bare Al(111), ordered monolayer of the alcohol C12H26O (R-OH → RO* + ½ H2, R = dodecyl), 4.15 molecules per nm², 2 per cell | rev-vdW-DF2 (remark: this kind of calculation missed its lab check) | monolayer thickness (from the uncoated surface's top atom to the molecules', not counting H): 13.2 Å